Formula, Theory, Result
Ir Σ11(113) with O_i at GB site 3, r2SCAN, segregation energy normalised per defect -1.13 eV; GB expansion eGB 0.908 Å
a Σ3(112) grain boundary in Rh with S in hole 1 and Cl in hole 3, "r²SCAN (our DFT code, on a learned potential's structure, coarse mesh)", segregation energy normalised per defect -1.26 eV; grain boundary energy -1.33 J/m^2
C-doped Mo Σ5(310) GB (interstitial site 1), "r²SCAN (our DFT code, on a learned potential's structure, mesh ang: 32)", segregation energy normalised per defect -2.44 eV; grain boundary energy -0.62 J/m^2
a Σ19(331) grain boundary in Ir with Si in hole 1, "LDA (VASP, on a learned potential's structure, mesh ang: 32)", segregation energy normalised per defect -1.32 eV; grain boundary energy 0.28 J/m^2
Σ5(310) GB in Mo with O substituted at the compressed site, "HSE06 (our DFT code, on a learned potential's structure, mesh ang: 24)", segregation energy normalised per defect -2.53 eV
S-doped Cu Σ17(530) grain boundary (tight substitutional site), "PET-MAD (a learned potential, grain ang: 20, relaxed ang: 14)", segregation energy normalised per defect -0.95 eV; grain boundary energy 0.5 J/m^2; GB expansion eGB 0.591 Å
a (11-22) grain boundary in Ru with its roomy atom taken out, r2SCAN, segregation energy normalised per defect -0.224 eV; grain boundary energy 2.53 J/m^2; GB expansion eGB 0.578 Å; area-specific resistance (ASR) 0.634 fΩ m²
Σ5(310) GB of Mo with the loose-site Mo atom replaced by S, "r²SCAN (VASP, on a learned potential's structure, cutoff ev: 450, mesh ang: 32, semicore: True)", segregation energy normalised per defect -2.43 eV
a Σ5(310) grain boundary in Ir with Cl for its roomy atom, r2SCAN, segregation energy normalised per defect -2.58 eV; GB expansion eGB 1.26 Å
a (10-11) grain boundary in Ru with C in hole 3, "r²SCAN (our DFT code, on a learned potential's structure, mesh ang: 32)", segregation energy normalised per defect -0.59 eV
"a Σ11(113) grain boundary in Co with N in hole 1, in a 2-fold cell", PET-OMATPES (a learned potential), segregation energy normalised per defect -0.59 eV; grain boundary energy 0.13 J/m^2; GB expansion eGB 0.245 Å
a Σ19(331) grain boundary in Rh with O in hole 1, "r²SCAN (VASP, on a learned potential's structure, cutoff ev: 450, mesh ang: 32, semicore: True)", segregation energy normalised per defect -1.53 eV; grain boundary energy -0.28 J/m^2
Ru (10-11) GB with O_i at site 1 in a 2× cell, "r²SCAN (our DFT code, on a learned potential's structure, cutoff ev: 650, mesh ang: 32)", segregation energy normalised per defect -0.73 eV
Cu Σ27(115) GB with interstitial C at site 1 (2× supercell), r2SCAN, segregation energy normalised per defect -0.967 eV; grain boundary energy 0.338 J/m^2; GB expansion eGB 0.292 Å; area-specific resistance (ASR) 0.392 fΩ m²
(10-12) Ru GB with S solute in interstitial void 1, "r²SCAN (VASP, on a learned potential's structure, cutoff ev: 450, mesh ang: 32, semicore: True)", segregation energy normalised per defect -1.36 eV; grain boundary energy -0.25 J/m^2
"Σ13(134) Ir grain boundary co-doped with C in interstitial position 3, F on the open Ir site and N on the tight Ir site", "r²SCAN (our DFT code, on a learned potential's structure, mesh ang: 24, spin orbit: True)", segregation energy normalised per defect -0.71 eV; grain boundary energy 0.93 J/m^2
"Σ5(310) boundary in molybdenum with C in interstice 1, O in interstice 2 and another C replacing the tightly packed host atom", "r²SCAN (our DFT code, on a learned potential's structure, mesh ang: 32)", segregation energy normalised per defect -1.86 eV
Σ3(112) W grain boundary co-doped with H at interstitial position 3 and P on the small-volume W site, "r²SCAN (VASP, on a learned potential's structure, cutoff ev: 450, mesh ang: 32, semicore: True)", segregation energy normalised per defect -0.46 eV; grain boundary energy -0.34 J/m^2
Σ3(111) tungsten grain boundary with hydrogen segregated to interstitial site 1, "HSE06 (our DFT code, on a learned potential's structure, mesh ang: 32)", segregation energy normalised per defect -1.11 eV; grain boundary energy 1.85 J/m^2
a (11-22) grain boundary in Ru with C in hole 1 and O in hole 3, r2SCAN, segregation energy normalised per defect -0.85 eV; grain boundary energy -0.36 J/m^2; GB expansion eGB 0.705 Å; area-specific resistance (ASR) 0.827 fΩ m²
Cl-doped Rh Σ3(112) grain boundary (interstitial sites 1 and 3 both occupied), "r²SCAN (VASP, on a learned potential's structure, cutoff ev: 450, mesh ang: 32, semicore: True)", segregation energy normalised per defect -1.94 eV; grain boundary energy -2.54 J/m^2
W Σ9(114) grain boundary with O at interstitial site 1 (2× supercell), "r²SCAN (our DFT code, on a learned potential's structure, coarse mesh)", segregation energy normalised per defect -2.57 eV; grain boundary energy 1.73 J/m^2
a Σ27(115) grain boundary in Co with O in hole 1, "r²SCAN (our DFT code, grain ang: 13, mesh ang: 32, relaxed ang: 9)", segregation energy normalised per defect -0.99 eV; grain boundary energy 0.23 J/m^2
(21-30) GB in Ru with S occupying interstitial site 1 and C substituting for Ru at the expanded site, r2SCAN, segregation energy normalised per defect -1.00 eV; grain boundary energy 0.82 J/m^2; GB expansion eGB 1.01 Å; area-specific resistance (ASR) 1.029 fΩ m²
Σ9(221) GB in iridium containing a monovacancy at the large-volume site, "r²SCAN (our DFT code, on a learned potential's structure, coarse mesh)", segregation energy normalised per defect -1.38 eV; grain boundary energy 1.50 J/m^2
"S-doped Ir Σ3(111) GB (substitution at the open site, 3-fold cell)", "LDA (Quantum ESPRESSO, on a learned potential's structure, mesh ang: 32)", segregation energy normalised per defect -0.17 eV
"Σ = 5 (100) twist boundary in cobalt with fluorine occupying interstice 3, nitrogen replacing the host atom at the most open site and boron replacing that at the most compressed site", "r²SCAN (our DFT code, mesh ang: 32)", segregation energy normalised per defect -1.31 eV
Rh Σ5(210) grain boundary co-doped with one B atom in void 1 and one Si atom in place of Rh at the roomy site, "r²SCAN (VASP, on a learned potential's structure, cutoff ev: 450, mesh ang: 32, semicore: True)", segregation energy normalised per defect -0.88 eV
Σ13(510) Cu GB (form II) with V_Cu at the tight site, "r²SCAN+rVV10 (VASP, on a learned potential's structure, cutoff ev: 450, mesh ang: 32)", segregation energy normalised per defect -1.57 eV; grain boundary energy 1.01 J/m^2
W Σ19(116) GB with interstitial B at site 2, PET-MAD (a learned potential), segregation energy normalised per defect -3.37 eV; grain boundary energy 0.69 J/m^2; GB expansion eGB 0.409 Å
"Σ3(112) grain boundary in W with H at interstitial site 1 and substitutional Si at the loose site, in a 3-fold supercell", "HSE06 (our DFT code, on a learned potential's structure, mesh ang: 24)", segregation energy normalised per defect -0.3 eV; grain boundary energy 0.74 J/m^2
W Σ19(116) GB with Cl substituting for W at the open site, "r²SCAN (our DFT code, on a learned potential's structure, mesh ang: 24)", segregation energy normalised per defect -3.08 eV